formula  symmetry  functional  cell volume per atom [Å3/atom]
CsTi2Bi2O  P4/mmm  r²SCAN+rVV10  25.9